| formula | space group | method | result |
|---|---|---|---|
| C12H10MnN4O10 | C2/c | r2SCAN+rVV10 | electric field gradient V_zz at Mn 1.65 ×10²¹ V/m²; electric field gradient asymmetry η at the manganese nucleus 0.54; magnitude of the Mn quadrupole coupling constant 13.2 MHz; highest zero-field quadrupole resonance frequency of the Mn nuclei 3.76 MHz |
| CaCd2In | Cmcm | r2SCAN meta-GGA | electric field gradient V_zz at Ca 1.00 ×10²¹ V/m²; electric field gradient asymmetry η at the calcium nucleus 0.18; magnitude of the Ca quadrupole coupling constant 0.985 MHz; highest zero-field quadrupole resonance frequency of the Ca nuclei 0.210 MHz; electric field gradient V_zz at Cd -3.71 ×10²¹ V/m²; electric field gradient asymmetry η at the cadmium nucleus 0.13 |
| Tl2Bi2US6 | C2/m | r2SCAN+rVV10 | electric field gradient V_zz at Tl -6.86 ×10²¹ V/m²; electric field gradient asymmetry η at the thallium nucleus 0.12; electric field gradient V_zz at Bi -3.85 ×10²¹ V/m²; electric field gradient asymmetry η at the bismuth nucleus 0.43; magnitude of the Bi quadrupole coupling constant 39.3 MHz; highest zero-field quadrupole resonance frequency of the Bi nuclei 6.46 MHz |
| Ba3AgN | P63/mmc | r2SCAN+rVV10 | electric field gradient V_zz at Ba 9.91 ×10²¹ V/m²; electric field gradient asymmetry η at the barium nucleus 0.29; magnitude of the Ba quadrupole coupling constant 56.6 MHz; highest zero-field quadrupole resonance frequency of the Ba nuclei 28.7 MHz; electric field gradient V_zz at Ag 5.74 ×10²¹ V/m²; electric field gradient asymmetry η at the silver nucleus 0.00 |